AM05 gives a neutral vacant Ti site (VTi) (site 1 of 2) in Ti₂PdSi₂ (space group No. 12) (30 atoms per supercell) an electronic density of states near the Fermi level (within about 0.4 eV) of 0.624 states/eV per atom. DFT (PBEsol) predicts that N substituting for O (site 8 of 8) in HfNbTi2O8 (space group Pmm2) (1 in 16) has a substitution energy of 3.04 eV. PET-MAD-S 1.6 (machine-learned potential) predicts that Ti₅SiCN₃ (space group No. 44) has a VRH shear modulus G of 141.8 GPa, a Young's modulus (Voigt–Reuss–Hill average) of 347.9 GPa, a Γ-point frequency of the computational cell's topmost phonon branch of 664.5 1/cm, a VRH Poisson's ratio of 0.226, a polycrystalline P-wave velocity of 9.062 km/s and a transverse wave speed c_T in a polycrystalline solid of 5.389 km/s. HISS gives a neutral O vacancy in Ba2HfFeO6 (space group Fm-3m) (30-atom cell) a total spin magnetic moment of the cell of 14 μ_B and a maximum site-projected spin moment of 4.161 μ_B. r2SCAN meta-GGA predicts that Rb₂SrCdAs₂ (space group No. 115) has a lattice constant a of 4.960 Å and a lattice parameter c of 8.208 Å. PET-OMAD-S (machine-learned potential) gives a neutral Ti vacancy (site 3 of 4) in HfTi5C3 (space group C2/m) (36-atom cell, from the pure elements) an energy of formation of 4.80 eV. r2SCAN meta-GGA gives Ta4TiPt3 (space group Cmmm) an average volume per atom of 16.6 Å3/atom. HSEsol predicts that a (1 0 0) slab of CaCu₂Zn₂ (space group No. 139) (slab thickness = 8.2 Å) has an electronic density of states near the Fermi level (within about 0.2 eV) of 0.349 states/eV per atom. r2SCAN meta-GGA predicts that a Sn-for-As substitution (SnAs) in Bi₃AsS₃ (space group No. 11) (sublattice concentration 1/4) has a calculated widest DOS gap near the Fermi level E_F of 0.561 eV and a calculated energy gap between occupied and unoccupied states of 0.000 eV. optB88-vdW predicts that Ca₄MgS₅ (space group No. 71) has an average volume per atom of 22.2 Å3/atom. MS0 predicts that a (112̄0) slab of HgGeSe (space group No. 156) (slab thickness = 7.9 Å) (remark: doubtful: it includes the strain energy of another functional's geometry) has a surface energy per unit area of 0.15 J m-2. evGW0@r²SCAN gives Mg₃ZnC₄N₈ (space group No. 166) a calculated energy band gap of 5.13 eV. HSE12s gives a Cd-for-In substitution (CdIn) (next to 10 In and 2 Y) in YIn₇ (space group No. 225) (sublattice concentration 1/28) an electronic density of states near the Fermi level (within about 0.4 eV) of 0.432 states/eV per atom. HSE06 hybrid DFT gives a (112̄0) slab of In₃GaP₂Sb₂ (space group No. 160) (slab thickness = 4.3 Å) an ionization potential (IP) of 5.50 eV. r2SCAN meta-GGA predicts that Zr6MoRh (space group I4/mmm) has an average volume per atom of 20.5 Å3/atom. DFT (PBEsol) predicts that Zr₂Ni₂GeSb (space group No. 43) has an electronic density of states near the Fermi level (within about 0.4 eV) of 0.402 states/eV per atom.